First-principles data

Task: estimate the DFT (r2SCAN) result for amorphous Fe73B27 (remark: a learned potential made the glass).
Answer: mass per unit volume 7.219 g/cm³, CN_avg 12.0, average nearest-neighbor bond length 2.426 angstrom and energy of formation -0.0131 eV per atom

Task: estimate the r2SCAN+rVV10 result for a-Si38.4Zr2O17.3N42.3 (remark: a learned potential made the glass).
Answer: mass per unit volume 3.084 g/cm³, E-modulus 202 GPa, average cation coordination number 4.10, average nearest-neighbor bond length 1.749 angstrom and energy of formation -1.57 eV per atom

Q: What does r2SCAN+rVV10 give for a-Zr-Al-Ba-O (cation ratio Zr:Al:Ba = 67:17:16) (remark: a learned potential made the glass)?
A: The mass per unit volume is 5.073 g/cm³, the E-modulus is 96.8 GPa, the average cation coordination number is 6.24, the average nearest-neighbor bond length is 2.233 angstrom and the energy of formation is -3.54 eV per atom.

Task: estimate the r2SCAN+rVV10 result for a-Al16.4Hf14.4Zr9.2O36N24 (remark: a learned potential made the glass).
Answer: mass per unit volume 6.486 g/cm³, E-modulus 159 GPa, average cation coordination number 5.22, average nearest-neighbor bond length 2.036 angstrom and energy of formation -2.67 eV per atom

Q: What does DFT (r2SCAN) give for iron-tantalum-boron amorphous alloy (56 at.% Fe, 20 at.% Ta and 24 at.% B) (remark: a learned potential made the glass)?
A: The mass per unit volume is 10.17 g/cm³, the CN_avg is 12.0, the average nearest-neighbor bond length is 2.531 angstrom and the energy of formation is -0.0294 eV per atom.

Q: What does r2SCAN+rVV10 give for a-Al-Si-Hf-O (cation ratio Al:Si:Hf = 59:24:17) (remark: a learned potential made the glass)?
A: The mass per unit volume is 4.226 g/cm³, the E-modulus is 122 GPa, the average cation coordination number is 4.69, the average nearest-neighbor bond length is 1.837 angstrom and the energy of formation is -3.21 eV per atom.

Q: What does DFT (r2SCAN) give for cobalt-boron-carbon amorphous alloy (66 at.% Co, 28 at.% B and 6 at.% C) (remark: a learned potential made the glass)?
A: The mass per unit volume is 7.912 g/cm³, the CN_avg is 11.5, the average nearest-neighbor bond length is 2.324 angstrom and the energy of formation is 0.0484 eV per atom.

Task: estimate the r2SCAN+rVV10 result for a-Ta-Nb-Ti-Si-O (cation ratio Ta:Nb:Ti:Si = 40:30:23:7) (remark: a learned potential made the glass).
Answer: mass per unit volume 5.487 g/cm³, E-modulus 85.1 GPa, average cation coordination number 5.48, average nearest-neighbor bond length 1.932 angstrom and energy of formation -3.01 eV per atom

Task: estimate the r2SCAN+rVV10 result for a-Zn-Ga-Si-Ge-O (cation ratio Zn:Ga:Si:Ge = 50:27:17:6) (remark: a learned potential made the glass).
Answer: mass per unit volume 4.710 g/cm³, E-modulus 91.6 GPa, average cation coordination number 4.26, average nearest-neighbor bond length 1.889 angstrom and energy of formation -2.01 eV per atom

Q: What does DFT (r2SCAN) give for cobalt-iron-boron amorphous alloy (59 at.% Co, 15 at.% Fe and 26 at.% B) (remark: a learned potential made the glass)?
A: The mass per unit volume is 8.006 g/cm³, the CN_avg is 12.1, the average nearest-neighbor bond length is 2.386 angstrom and the energy of formation is -0.0142 eV per atom.

Task: estimate the r2SCAN+rVV10 result for amorphous In63Sn23Si8W6 oxide (remark: a learned potential made the glass).
Answer: mass per unit volume 6.444 g/cm³, E-modulus 103 GPa, average cation coordination number 5.55, average nearest-neighbor bond length 2.086 angstrom and energy of formation -1.91 eV per atom

Task: estimate the r2SCAN+rVV10 result for amorphous La/Zr-doped HfO2 (15 cation % La and 8 cation % Zr) (remark: a learned potential made the glass).
Answer: mass per unit volume 8.496 g/cm³, E-modulus 130 GPa, average cation coordination number 6.49, average nearest-neighbor bond length 2.175 angstrom and energy of formation -3.75 eV per atom